Computed values

βII-Li₂FeSiO₄, T = 300 K | r2SCAN+U | frequency below which heat is carried in 100 nm grains (50%) 93 cm-1 | frequency below which heat is carried in 100 nm grains (90%) 237 cm-1